Computed values

When CsBaTa3Ru8In2Sn5 (Pmmm) is calculated with r2SCAN+rVV10 (remark: the magnetic order is undecided), the largest atomic moment is 0.06 μB, the magnetisation is 0.01 T and the size of the spin polarisation at Fermi level is 6 %.

We ran DFT-r2SCAN on Te in dilute solid solution in hexagonal Ga2Y (P6/mmm) and found that its binding energy of Te with a vacancy is 1.64 eV.